DFT results

[LDA on r2SCAN+rVV10 geometries] a free-standing (001) film of 6 cation layers cut from monoclinic (P21/c) ZrO2, 2×1 cell, bare, doped with 1 Ti for Zr per 54 Å² cell, dopants in the middle layers (remark: not checked against measurements): solution energy (taking up rutile TiO2 and giving off monoclinic ZrO2) = 0.338 eV per Ti, magnitude of the change on doping in the vacuum-level step = 0.04 eV
[harmonic transition-state theory on optB88-vdW//rev-vdW-DF2] splitting of surface-bound SiH₂OH into surface-bound SiHOH and one hydrogen adatom on the molybdenum/silicon-terminated (110) face of tetragonal MoSi₂ (remark: the same calculation in rev-vdW-DF2 missed its lab check on barriers): log10 of the forward rate constant in s⁻¹ (200 °C) = 5.7, log10 of the forward rate constant in s⁻¹ (300 °C) = 7.1, log10 of the forward rate constant in s⁻¹ (400 °C) = 8.0, log10 of the backward rate constant in s⁻¹ (300 °C, per site at unit coverages) = 5.5
[harmonic transition-state theory on rev-vdW-DF2] reaction Ni(tmeda)(C2H5)Cl* + H* → Ni(tmeda)Cl* + C2H6* on Al-terminated NiAl(100), tmeda: tetramethylethylenediamine (remark: this method missed its lab check on barriers; an earlier saddle may be higher): log10 of the backward rate constant in s⁻¹ (300 °C, per site at unit coverages) = -4.9
[r2SCAN on HSE06 geometries] α-Al2O3 (R-3c), C on Al's site next to Ga on Al's site, charge +3, spin 1, about C1 symmetry, nucleus: Al with 6 O at 1.83 to 2.00 Å, 3.26 Å from the atom with the most spin (remark: the isotropic part lacks core polarization): isotropic ²⁷Al hyperfine coupling a = -13.0 MHz, axial ²⁷Al hyperfine coupling b (A∥ = a + 2b) = 0.50 MHz
[ωB97M-V//ωB97X-D3(BJ)] intermediate of the gas-phase oxidative addition RhCp + PH3 → RhH(PH2)Cp, triplet, with both the old and the new bonds (remark: not checked against measurements): enthalpy at 298 K relative to the separated reactants = -99.0 kJ/mol
[DFT (r2SCAN)] cubic zinc sulphide, silver substituting for zinc neighboring aluminum substituting for zinc, in its lowest form at each charge (remark: not checked against measurements): transition level above valence band (+1/0) = 0.05 eV, pressure coefficient of the transition level's height above the valence band (+1/0) = -7 meV/GPa, pressure coefficient of the transition level's depth below the conduction band (+1/0) = 66 meV/GPa
[transition-state theory on PBEsol with r2SCAN+rVV10's prefactor] single W adatom on 1 ML pseudomorphic Au/Ru(0001) (remark: not checked against measurements; the adatom is metastable, as it's lower once it enters or rearranges the surface; functionals disagree on its spin; the added element's arrangement is assumed; the prefactor is assumed, and may be tenfold off): rate per path of exchange with a surface atom (25 °C) = 78000 s⁻¹, rate per path of exchange with a surface atom (100 °C) = 2.5e+06 s⁻¹, rate per path of exchange with a surface atom (250 °C) = 1.3e+08 s⁻¹, rate per path of exchange with a surface atom (400 °C) = 1.1e+09 s⁻¹
[r2SCAN on r2SCAN+rVV10 geometries] hydroxylated w-ZnO(0001) with a bridging OH coverage of 5.6 nm⁻², surface Zn atom (bonded to 5 O; 1.2 Å below the adsorbate-free surface's top heavy atom; one of 2 alike) beside intact adsorbed iPrOH, coverage 0.92 per nm² (remark: the slab has an unscreened polarization field; at best metastable, as a reacted form is lower; a bond of the surface opens): Bader charge of Zn (ground state) = 1.33 e, Bader charge of Zn (with the core hole, counting its charge) = 1.91 e, range of the initial-state Zn 2p3/2 shifts over the like atoms (highest less lowest) = 0.09 eV
[LAK on r2SCAN geometries] Pb-doped InGaZnO₄ (R3m, 6.25% of In sites, 7.7×10²⁰ cm⁻³), crystal with Ga and Zn in separate layers, periodic array of neutral dopants, at the undoped r2SCAN lattice, no spin-orbit coupling (remark: not checked against measurements; its carriers are neither clearly free nor bound): theoretical mean energy of the majority-spin Pb s level in the gap (above the valence band edge) = 1.40 eV, theoretical bottom of the majority-spin Pb s level in the gap (above the valence band edge) = 1.18 eV, theoretical top of the majority-spin Pb s level in the gap (above the valence band edge) = 1.45 eV, filling of the majority-spin Pb s level in the gap = 100 %, share on Pb of the majority-spin Pb s level in the gap = 34 %
[RPBE] As atom with a dangling bond and two back bonds to Ga near the boundary between Al₂O₃ and As-terminated (001) GaAs, 0.7 Å into the GaAs from interface 1, the upper As-terminated (001) face of GaAs against Al2O3, total charge 0, reaction: among the atoms of As-H + HF, a step that breaks As-H and F-H and forms As-As and H-H (remark: one path at one site in one model; the start was held apart, and is no minimum; not checked against measurements): reaction energy (final less initial state) = -1.50 eV
[ωB97M-V/SMD//B3LYP-D4 with no outer waters] the aqueous conversion of [Te(C4H3O6)(OH)4]⁻ (octahedral, singlet, ligand bound by 2 alcohol O, protonated at carboxyl O) to [Te(C4H3O6)(OH)4]⁻ (octahedral, singlet, ligand bound by 1 alcohol O and 1 carboxyl O, protonated at alcohol O), ligand, in any protonation state: L-tartrate (remark: not checked against measurements): standard Gibbs energy change at 25 °C = -0.6 kJ/mol
[r2SCAN+rVV10] zero-bias MIM junction of FE ZrO₂(001) (Pca2_1) with W(110) on both sides, 8 cation planes thick, bcc W strained to fit the film, abrupt single-domain model, polarization counted from cubic fluorite, with 1/2 O removed and 1/2 N added for each outermost cation at its top interface, polarized away from the top interface, at the interface that the polarization points away from (remark: not checked against measurements): distance from the film's outermost cations to the electrode's first plane = 2.84 Å, buckling of the electrode's first plane = 0.31 Å, Bader charge of the nearer half of the electrode = 4.12 e/nm², mean Bader charge of the film's outermost N = -1.48 e, mean Bader charge of the film's outermost O = -1.23 e, greatest height of the film's N beyond its outermost cations = 1.61 Å
[DFT (r2SCAN)] a-Ga-Zn-O (cation ratio Ga:Zn = 2:1), Ga atom (bonded to 4 O; 2.64 Å from the defect) at interstitial H (charge +1; as a hydroxyl; nearest metals Ga at 2.4 Å, Ga at 2.4 Å, Ga at 2.6 Å, Ga at 2.9 Å and Ga at 2.9 Å) (remark: such values missed their lab check; a learned potential made the glass; includes a lasting rearrangement of the glass): quadrupole coupling C_Q of ⁷¹Ga = 13.2 MHz, field-gradient asymmetry η = 0.77
[r2SCAN ΔSCF on r2SCAN+rVV10 geometries] pristine W(110), N atom (in C6H14N; bonded to 2 C, and to 2 W of the surface) of the adsorbed product of the step SiH3(NiPr2) → SiH3* + NiPr2*, coverage 0.88 per nm² (remark: not checked against measurements; the product may have lower forms): core-level N 1s binding-energy shift (relative to N bonded to 2 C and Si in gaseous SiH3(NiPr2), after adding the adsorbate-free surface's work function) = -0.40 eV, initial-state part of the N 1s shift (relative to N bonded to 2 C and Si in gaseous SiH3(NiPr2), after adding the adsorbate-free surface's work function) = 2.41 eV, final-state (screening) part of the N 1s shift (relative to N bonded to 2 C and Si in gaseous SiH3(NiPr2), after adding the adsorbate-free surface's work function) = -2.81 eV
[ωB97X-D3(BJ)] barrier-top structure of the gas-phase oxygen transfer Pt(PF₃)₃ + N₂O → PtO(PF₃)₃ + N₂, triplet path, step 2 of 2: magnitude of the imaginary frequency = 572 cm-1, total Hirshfeld charge on the first reactant's atoms = 0.36 e, net spin population on the first reactant's atoms = 0.91
[DFT (PBEsol)] AlN(101̄0) with NH₂ and H coadsorbed one per site on all first-layer Al and N atoms respectively, band of the antisymmetric N-H stretch of NH2 bonded to Hf (2 modes per cell) at the reacting site before the step N-H* + N-Hf(NH2)3* → (N)2Hf(NH2)2* + NH3 (earlier: HfCl4 binds at N-H and loses Cl as HCl, then NH3 replaces the grafted group's Cl with NH2, releasing HCl (three times)), 0.9 nm² cell (remark: another conformer than in r2SCAN+rVV10): mean length of the stretching bonds = 1.022 Å
[RPBE on r2SCAN geometries] OsAl (Pm3̄m, No. 221), solute W atoms, rich limits set by the pure elements or spontaneous vacancies, ignoring other compounds (remark: the same calculation in r2SCAN missed its lab check; may not be converged with the cell's size; this route is in doubt): equilibrium activation energy of diffusion by Os vacancies, from its most stable site (Os-rich) = 5.33 eV, equilibrium activation energy of diffusion by Os vacancies, from its most stable site (Al-rich) = 3.15 eV
[DFT (PBEsol)] an SnS-type monolayer of Si2SeTe (Si and Se above, Si and Te below), in a form that is relaxed from a start with the two planes slid opposite ways, and the metals close together between the chalcogens, on the polar form's lattice (remark: not checked against measurements; the gap closes away from the polar form, so it's sensitive to the k-mesh; the gap closes, so it's sensitive to the k-mesh): energy relative to the polar form = -635.74 meV per 4-atom cell
[DD-r2SCAN] alpha-quartz silicon dioxide (P3₂21, No. 154), sulfur substituting for oxygen neighboring a sodium interstitial defect, in its lowest form at each charge (remark: not checked against measurements): relaxation volume (charge 0) = 42.0 Å³
[DFT (r2SCAN)] an O vacancy with added 2 H near the interface of Al2SiO5 on GaN(0001), 0.8 Å into the amorphous Al2SiO5 from interface 1, the Ga face, (0001), of GaN against Al2SiO5 (remark: one site in one model; this method missed its lab check): O-H bond length (charge state +2) = 0.969 Å, harmonic O-H stretch wavenumber (charge state +2) = 3693 cm-1, anharmonic O-H stretch wavenumber (charge state +2) = 3512 cm-1, harmonic O-D stretch wavenumber (charge state +2) = 2689 cm-1, anharmonic O-D stretch wavenumber (charge state +2) = 2592 cm-1
[r2SCAN with semicore states] amorphous InGaZnO_x (In/Ga/Zn molar ratio 1/3/2), O atom (bonded to 2 Ga and 1 Zn at 1.80 to 2.00 Å), defect-free, quenched sample 6 (remark: such values missed their lab check; a learned potential made the glass; the sign means little, as η is near 1): quadrupole coupling C_Q of ¹⁷O = 5.48 MHz
[r2SCAN with semicore states] amorphous InGaZnO_x (In/Ga/Zn molar ratio 1/3/6), Ga atom (bonded to 4 O at 1.82 to 1.87 Å) (the higher in coupling of 2 such), defect-free, quenched sample 8 (remark: such values missed their lab check; a learned potential made the glass): quadrupole coupling C_Q of ⁷¹Ga = 13.0 MHz
[hybrid DFT (HSE06)] YAG (yttrium aluminum garnet) (Ia3̄d, No. 230), beryllium substituting for aluminum, on the 24d site with 4 O neighbours at a mean 1.77 Å (remark: the host's gap may be too narrow; not checked against measurements): transition level above valence band (+3/+2) = 0.60 eV, transition level below conduction band (+3/+2) = 5.68 eV, transition level above valence band (+2/-1) = 1.10 eV, transition level below conduction band (+2/-1) = 5.18 eV
[HSE06 on r2SCAN geometries] a-In-Ga-O (cation ratio In:Ga = 1:5), O atom (bonded to 3 Ga; to 4 Ga without the defect; 3.64 Å from the defect) at an O vacancy holding one H (charge +1; as H on metal; the missing O was bonded to 1 In and 2 Ga; nearest metals Ga at 1.7 Å, In at 2.2 Å, Ga at 2.8 Å, Ga at 3.0 Å and Ga at 3.3 Å) (remark: such values missed their lab check; a learned potential made the glass; includes a lasting rearrangement of the glass): quadrupole coupling C_Q of ¹⁷O = 4.38 MHz
[ωB97X-D3(BJ)] transition structure for forming BCl₂ and GeH₃Cl from BCl₃ and GeH₃ by gas-phase abstraction, doublet path: B-Cl distance (breaking bond) = 2.30 Å, B-Cl Mayer bond order (breaking bond) = 0.44, Ge-Cl distance (forming bond) = 2.23 Å, Ge-Cl Mayer bond order (forming bond) = 0.78
[DFT (r2SCAN)] titanium mononitride (TiN) (Fm3̄m, No. 225), Pᵢ migration, at rest P takes a site of N and pushes that atom out (remark: not checked against measurements; the small cell strains the interstitial, raising its energy; the small cell strains the saddle, raising its energy; a lower path may have been missed): migration barrier for diffusion in three dimensions (without zero-point energy) = 1.82 eV, migration barrier for diffusion in three dimensions (with zero-point energy) = 1.80 eV
[RPBE//r2SCAN+rVV10] H-saturated Si(100)-2×1 (two H per dimer, one on each Si), reaction Si-H* + Ga(NMe2)3 → Si-Ga(NMe2)2* + HNMe2 (ligand exchange on a hydrogen-ended surface), 1.18 nm² cell (remark: not checked against measurements): activation barrier (from the adsorbed state) = 0.53 eV, transition-state energy (relative to the separated reactants) = 1.03 eV, reverse barrier (from the adsorbed products) = 1.21 eV, overall barrier (largest rise from any state to a later one, desorption included) = 1.03 eV
[optB88-vdW on rev-vdW-DF2 geometries] pristine Al(111), ordered monolayer of the sulfonic acid C10H5F17O3S (R-SO3H → RSO3* + ½ H2, R = 1H,1H,2H,2H-perfluorodecyl), 2.9 molecules per nm², 1 per cell (remark: not checked against measurements; noisy by about 0.05 eV): work function of the uncoated surface = 4.20 eV
[hybrid DFT (HSE06)] monoclinic hafnia, lanthanum substituting for hafnium neighboring zirconium substituting for hafnium, charge +2, spin 3/2, about C1 symmetry, nucleus: O with 1 Zr at 2.10 Å, 2 Hf at 2.10 to 2.24 Å and 1 O at 2.31 Å, 8.02 Å from the atom with the most spin: isotropic ¹⁷O hyperfine coupling a = -17.9 MHz, axial ¹⁷O hyperfine coupling b (A∥ = a + 2b) = -22.7 MHz, quadrupole coupling eQVzz/h of ¹⁷O = -6.97 MHz, field-gradient asymmetry η = 0.23, net spin on the atom (in its Voronoi cell) = 0.426 electrons, net s spin on the atom (in its PAW sphere) = 0.010 electrons
[harmonic transition-state theory on RPBE//rev-vdW-DF2] the reaction SiH3Cl* → SiH2Cl* + H* on Si-terminated NbSi2(10-12) precovered with 5.2 I per nm², 1.53 nm² cell (remark: the saddle has no imaginary mode on a rigid slab; the layer rearranges into a higher form than its reference, and a lower one may exist; getting through the layer probably has a higher barrier): log10 of the backward rate constant in s⁻¹ (300 °C, per site at unit coverages) = 6.7, log10 of the reaction probability per collision from the gas (300 °C, if the layer doesn't block it) = -8.6
[harmonic transition-state theory on r2SCAN+rVV10//rev-vdW-DF2] scission of Al(CH₃)I* into AlI* and CH₃* on Al-terminated ZrAl₃ (110) in the D0₂₃ (ZrAl3-type) structure (remark: the same calculation in rev-vdW-DF2 missed its lab check on barriers): log10 of the forward rate constant in s⁻¹ (200 °C) = 8.2, log10 of the forward rate constant in s⁻¹ (300 °C) = 8.9, log10 of the forward rate constant in s⁻¹ (400 °C) = 9.4, log10 of the backward rate constant in s⁻¹ (300 °C, per site at unit coverages) = 11.7
[LAK on r2SCAN geometries] amorphous In-Ga-Zn oxide (In:Ga:Zn = 1:2:1), O atom (bonded to 2 In and 1 Ga; 2.66 Å from the defect) at interstitial H (charge -1; as H on metal; nearest metals Ga at 1.6 Å, Ga at 1.8 Å, Ga at 2.8 Å, In at 3.0 Å and Ga at 3.2 Å) (remark: such values missed their lab check; a learned potential made the glass; usually not the lowest form at this charge): quadrupole coupling C_Q of ¹⁷O = 3.66 MHz